ZrPtS4 in P2/m | r²SCAN+D3(BJ) | cell volume per atom: 20.6 A^3/atom
Li2MnSnSe4 in I-4, +1.5% biaxial strain in the (110) plane | GGA-PBEsol | cell volume per atom: 25.2 A^3/atom